First-principles data

Compound	Symmetry	Case	Method	Remark	Result	measured
Ca2HfZrSb4	P2/m	Se substituting for Sb (next to 3 Ca, 1 Hf and 2 Zr), 1 in 16	r²SCAN+SOC	doubtful: it includes the strain energy of another functional's geometry	substitution energy -1.45 eV	-
titanium vanadium carbide (TiVC)	I4̄m2	-	DFT-PBEsol	-	density of states within about 0.2 eV of the Fermi level 0.568 states/eV per atom; shear modulus (Hill average) 95.40 GPa; Young's modulus (Hill average) 245.2 GPa; elastic constant C11 426.7 GPa; elastic constant C12 131.9 GPa; elastic constant C13 89.47 GPa	-
intermetallic Sc₃Rh₄Zn	R3̄m	-	HISS	-	density of states within about 0.2 eV of the Fermi level 0.207 states/eV per atom	-
La6PSb5	C2/m	-	DFT-PBEsol	without LO-TO splitting	highest zone-center phonon frequency 192 cm⁻¹	-
calcium magnesium telluride (Ca₂MgTe₃)	Immm	-	SevenNet-0 (machine-learned potential)	-	bulk modulus 41 GPa	-
tantalum cobalt telluride (TaCoTe₂)	P2₁/c	substitutional Se impurity at the Te site (Se_Te) (5-fold site), 1/16 substitution	rVV10	-	substitution energy -0.42 eV	-
intermetallic Ta₅Rh	Cmmm	-	DFT-PBEsol	-	elastic Debye temperature 280.6 K	-
CdZn2Se2Te	P3m1	(11-20) surface, 6.3 Å film	DFT-HSE06	-	electron affinity 3.53 eV	-
intermetallic Ba₃Au	R3̄m	-	r²SCAN+D4+SOC	-	density of states within about 0.2 eV of the Fermi level 1.035 states/eV per atom; mean Fermi velocity 2.640 10⁵ m/s	-
Sc₂SeTe	P6₃/mmc	(112̄0) face, 7.8 Å slab	DFT-HSE06	-	work function 3.34 eV	-
Zr3N	R-3c	(10-10) surface, 8.1 Å film	HSEsol	-	calculated band gap 0.00 eV	-
intermetallic TaRh₃	P6₃/mmc	-	DFT-r2SCAN	-	density of states within about 0.4 eV of the Fermi level 0.694 states/eV per atom	-
dreyerite (BiO₄V)	-	substitutional Co impurity at the Bi site (Co_Bi), 25% Co doping	DFT (LDA)	-	net spin moment of the cell 4 μB; largest spin moment on one atom 2.737 μB	-
La₃O₃S	R3̄	neutral Cu at an interstitial site (Cuᵢ), 28-atom supercell, referenced to the pure elements	DFT (LDA)	doubtful: it includes the strain energy of another functional's geometry	formation energy 0.66 eV	-
SnGe5Si2	I-4	-	DFT-r2SCAN	-	elastic constant C44 65.23 GPa; Poisson's ratio (Hill average) 0.205; Vickers hardness (empirical estimate) 8.064 GPa; longitudinal speed of sound in a polycrystal 5.482 km/s; transverse speed of sound in a polycrystal 3.340 km/s; elastic Debye temperature 384.4 K	-
intermetallic ScHfPt	Pnma	neutral Sc antisite on the Pt site (Sc_Pt), 24-atom host supercell	DFT-HSE06	-	density of states within about 0.4 eV of the Fermi level 0.563 states/eV per atom	-
tungsten molybdenum nitride (WMo₅N₆)	R32	-	DFT-HSE06	-	density of states within about 0.4 eV of the Fermi level 0.459 states/eV per atom	-
intermetallic SrIrIn₂	Cmcm	(0 0 1) face, 16.1 Å slab	MACE-MPA-0 (machine-learned potential)	-	surface energy 0.75 J/m²	-
CdHg₄S₂Se₃	I4̄m2	(1 0 0) face, 8.5 Å slab	vdW-DF3-opt1	doubtful: it includes the strain energy of another functional's geometry	surface energy 0.32 J/m²	-
Ge₄STe₃	Cm	substitutional Sb impurity at the Te site (Sb_Te) (site 1 of 4), 1/12 substitution	DFT-PBEsol	-	substitution energy 0.67 eV	-
intermetallic NbRu₂Ni	P4/mmm	substitutional vanadium impurity at the Nb site, 1/8 substitution	DFT-r2SCAN	-	density of states within about 0.4 eV of the Fermi level 0.776 states/eV per atom	-
biphosphammite (H₆NO₄P)	-	substitutional C impurity at the N site (C_N), 1/4 substitution	DFT-HSE06	-	calculated widest gap near the Fermi level 5.857 eV; calculated gap between filled and empty levels 1.074 eV; net spin moment of the cell 1 μB; largest spin moment on one atom 0.226 μB	undoped H6NO4P (I-42d): optical gap = 6.8 eV (approximate one-photon absorption edge)
vanadium tin selenide (V₃SnSe₈)	P3̄m1	-	rev-vdW-DF2	-	formation energy -0.53 eV per atom	-
CoPtNi2Al2	P4mm	(110) surface, 8.0 Å film	HSE12s	doubtful: the cells may be in different spin or electronic states, so their differences needn't come from the stated change	net magnetic moment 0.45 μB per atom	-